First-principles data

Compound	Symmetry	Functional	Formation enthalpy [eV per atom]	experiment
Ga1 O4 Sb1	Pnc2	r2SCAN+rVV10	-1.85	-
Cu2MgSnSe4	I-42m	r²SCAN	-0.62	-
Be1 F3 Na1	P2$_{1}$2$_{1}$2$_{1}$	r2SCAN+rVV10	-3.33	-
K1 Nb1 O6 Sr1 Tc1	F-43m	r²SCAN	-2.60	-
Cs1 Fe4 K1 O7	F-43m	r2SCAN+U	-1.66	-
Nb1 S4 Ta1	P-6m2	r2SCAN+rVV10	-1.22	-
Ge1 Ru1 V1	F-43m	GGA-PBEsol	-0.10	-
Cu1 Gd1 Li8	Pmma	r²SCAN	0.00	-
Li1 O4 Tl2 V1	Cmc2$_{1}$	r2SCAN+rVV10	-1.95	-
Cr1 Cu3 F12	C2/c	r2SCAN+U	-2.02	-
Lu10 O23 Se4	Aea2	GGA-PBEsol	-2.73	-
EuGe2-type CaSi$_{2}$	-	r²SCAN	-0.41	CaSi2 (C12, R-3m): formation enthalpy = -151 kJ/mol (298 K)
As4 Fe2 Na4 Os1	I-42m	r2SCAN+rVV10	-0.32	-
GdNi3Sn2	P6/mmm	r²SCAN	-0.31	-
Ge1 Rh2 Si1 Y1	P4/nmm	r²SCAN	-1.07	-
Ag2 Se3 Si1	Cmc2$_{1}$	GGA-PBE	-0.26	-
Ge1 Mn1 Y1	Pnma	r²SCAN	-0.70	-
LiCoAsO4	P21/c	HSE	-1.65	-
Be1 H8 Li2 N4	I-42m	HSE	-0.51	-
CaReO3	R-3c	r²SCAN	-2.29	-
Cu1 Nb1 O3	R3c	r²SCAN	-2.10	-
Cl3 I1 Se1	I-43m	r2SCAN+D4	-0.32	-
Bi1 K1 Na2	Fm-3m	GGA-PBE	-0.40	-
Eu2 F2 S1	P-3m1	r²SCAN	-3.42	-